bixbyite indium oxide (#206), Sn–N defect pair (Sn_In–N_O), C1-symmetric defect with net charge +1
functional: PBEsol at r2SCAN's lattice
bond length N-Sn (at the defect): 2.117 Å